According to DFT-PBEsol, LiTiRhSi in F-43m (remark: doubtful) has a hole effective mass mh* harmonically averaged over directions of 1.107 m_0. According to DFT-PBEsol, Rb4OBrI in I4mm (remark: doubtful) has a hole effective mass mh* harmonically averaged over directions of 1.185 m_0. At the hybrid DFT (HSE06) level, Zn₂GeSiAs₄ in I-42m shows a hole effective mass mh* harmonically averaged over directions of 0.127 m_0. According to DFT (r2SCAN), Ca₆S₅Te in C2/m has a hole effective mass mh* harmonically averaged over directions of 0.536 m_0. According to LMBJ, Y₂GeMoO₈ in I-4 (remark: doubtful) has a hole effective mass mh* harmonically averaged over directions of 4.787 m_0. According to HSE06+D3(BJ), LuFClI in R3m (remark: doubtful) has a hole effective mass mh* harmonically averaged over directions of 0.572 m_0. At the DFT-PBEsol level, LiAcPb₂Se₄ in I4/mmm shows a hole effective mass mh* harmonically averaged over directions of 0.112 m_0, a Voigt–Reuss–Hill shear modulus of 24.47 GPa, an isotropic Young's modulus in the Voigt–Reuss–Hill (VRH) scheme of 62.90 GPa, a second-order elastic constant C11 of 129.6 GPa and a second-order elastic constant C12 of 14.44 GPa. According to DFT (r2SCAN), Cu₂MgSiS₂Te₂ in Fmm2 has a hole effective mass mh* harmonically averaged over directions of 0.481 m_0 and a highest Γ-point phonon frequency of the simulation cell of 433.7 cm^-1. According to DFT (LDA), magnesium orthogermanate (Mg₂GeO₄) in P-3m1 has a hole effective mass mh* harmonically averaged over directions of 4.913 m_0. At the MGGAC level, LuInSi₂O₇ in C2 shows a hole effective mass mh* harmonically averaged over directions of 3.400 m_0. At the rVV10 level, In₂Al₄Se₅S in Cm shows a hole effective mass mh* harmonically averaged over directions of 0.728 m_0, a Voigt–Reuss–Hill shear modulus of 14.15 GPa, an isotropic Young's modulus in the Voigt–Reuss–Hill (VRH) scheme of 36.14 GPa, a highest Γ-point phonon frequency of the simulation cell of 424.9 cm^-1, a formation energy referenced to the C2/m phases of InAl₂S₃ and InAl₂Se₃ of -3.646 meV/atom and a ν_VRH of 0.277. According to DFT (r2SCAN), Ca₆HfS₈ in Fm-3m has a hole effective mass mh* harmonically averaged over directions of 0.671 m_0.